First-principles data

| formula | symmetry | case | experiment | theory | remark | result |
|---|---|---|---|---|---|---|
| triclinic V₂Bi₂O₇Cl | P1 | close dopant pair | - | PBE0 | - | theoretical E_LUMO − E_HOMO 3.022 eV; total spin moment per cell 2 Bohr magnetons; largest local spin magnetic moment μ_spin 1.414 Bohr magnetons |
| Fe2Ni | P-3m1 | - | - | GGA-PBE | - | DOS within ~0.2 eV of EF 1.208 states/eV per atom; mean Fermi velocity ⟨vF⟩ 2.673 10⁵ m/s; spin polarization near EF -68.02 %; largest local spin magnetic moment μ_spin 2.572 Bohr magnetons |
| tetragonal Hf₂CN | P4/mmm | point defect N_{C}[0], calculated in a cell of 32 atoms | - | r²SCAN | - | DOS within ~0.4 eV of EF 0.223 states/eV per atom |
| (100)-oriented orthorhombic Co₂Ir surface | Immm | 6.4 Å thick | - | revPBE | doubtful | DOS within ~0.2 eV of EF 2.128 states/eV per atom |
| NiCuAl2 | P4/mmm | - | - | MACE-MPA-0 (machine-learned potential) | - | wavenumber of the lowest-lying optical phonon at the Brillouin zone centre (negative if imaginary) 133.7 cm-1 |
| tetragonal ordered Sn₀.₁₂₅Ge₀.₈₇₅ | I4̄2m | point defect V_{Ge}[0] (site 3 of 3), 32-atom host supercell, Sn-rich regime | - | PET-OMAD-S (machine-learned potential) | - | defect formation energy 1.93 eV |
| Bi₂Mg₂Ca | - | (112̄0) thin film, film thickness ~10 Å | - | GGA-PBE | - | unit-cell edge length a 7.721 angstrom; b lattice parameter 8.296 angstrom; ⟨dNN⟩ 2.982 angstrom; out-of-plane distance between the outermost atoms 7.635 angstrom |
| orthorhombic Cu₆Ca₂P₅ | Fmmm | point defect Cd_{Ca}, 1 out of 4 | - | GGA-PBEsol | doubtful: it relaxed to a cell whose proportions differ from the given one's by over 8% | DOS within ~0.4 eV of EF 0.249 states/eV per atom |
| titanium dioxide(B) | C2/m | (001)-oriented surface, 12.5 Å thick | TiO2 (rutile, P42/mnm): mean surface energy = 2.2 J/m² (anhydrous surface) | MACE-MPA-0 (machine-learned potential) | - | specific surface energy 0.35 J/m^2 |
| Ga3P2Sb | P3m1 | Zn substituting for Ga (next to 4 P), 16.7% Zn | - | GGA-PBE | - | DOS within ~0.4 eV of EF 0.166 states/eV per atom |
| cubic Th₃Na | Pm3̄m | point defect V_{Na}[0], calculated in a cell of 32 atoms | - | GGA-PBEsol | - | DOS within ~0.4 eV of EF 1.471 states/eV per atom |
| (100)-oriented monoclinic ZrHf₅N₆ surface | C2/m | 14.5 Å thick | - | GGA-PBEsol | - | E_vac − EF 3.15 eV |
| (010)-oriented monoclinic Zr₄CN₃ surface | C2/m | 8.0 Å thick | - | GGA-PBE | doubtful: it includes the strain energy of another functional's geometry | specific surface energy 2.66 J/m^2 |
| ZrTiSi2 | Pmn21 | (010) surface, 13.4 Å film | - | PBE+rVV10L | doubtful: it includes the strain energy of another functional's geometry | specific surface energy 2.72 J/m^2 |
| monoclinic SnTi₂HfY₄O₁₄ | C2/m | - | - | GGA-PBEsol | - | excess enthalpy over a mechanical mixture of R3̄m Y₄Ti₃SnO₁₄ and R3̄m Y₄Hf₃SnO₁₄ 1.034 meV per atom |
| SrSiO3 | Pm-3m | Sb substituting for Si, 1 in 8 | - | HSE | - | theoretical max. energy gap near EF 2.108 eV; theoretical E_LUMO − E_HOMO 0.329 eV; total spin moment per cell 0.986 Bohr magnetons; largest local spin magnetic moment μ_spin 0.355 Bohr magnetons |
| manganese dioxide | - | (100) thin film, ca. 9 Å thick, outermost oxygen exchanged for sulfur | - | r²SCAN | - | E_vac − EF 6.11 eV |
| rhombohedral Ga₂In₂As₃Sb | R3m | - | - | LDA | doubtful | DOS within ~0.4 eV of EF 0.047 states/eV per atom |
| tetragonal GaAlAg₂Se₄ | I4̄ | - | - | LDA | - | directional harmonic mean hole mass ⟨1/mh*⟩⁻¹ 0.184 m0; polycrystalline shear modulus in the Voigt-Reuss-Hill approximation 20.31 GPa; aggregate Young's modulus Y (VRH) 55.34 GPa; ω_max(Γ) of the simulation cell 348.3 cm-1; excess enthalpy over a mechanical mixture of I4̄2d AgGaSe₂ and I4̄2d AgAlSe₂ 1.318 meV per atom; isotropic Poisson ratio (VRH) 0.362 |
| (110)-oriented zincblende Si₀.₅Ge₀.₅ surface | - | 9.8 Å slab, dangling bonds saturated with H | - | vdW-DF-cx | - | surface energy referenced to the bulk and molecular H₂ 0.306 J/m^2 |
| orthorhombic TiHfGe₂Si₂ | F222 | - | - | GGA-PBE | - | average volume per atom 16.2 A^3/atom |
| cubic ordered Hf₀.₅Zr₀.₅Mo₂ | F4̄3m | point defect V_{Mo}[0], calculated in a cell of 24 atoms | - | revPBE | - | DOS within ~0.4 eV of EF 0.808 states/eV per atom |
| (010)-oriented beta-silver telluride surface | - | 6.6 Å thick | - | GGA-PBEsol | - | specific surface energy 0.31 J/m^2 |
| (100)-oriented orthorhombic Ni₂CoSi₆ surface | Immm | 5.7 Å thick | - | GGA-PBEsol | - | specific surface energy 1.77 J/m^2 |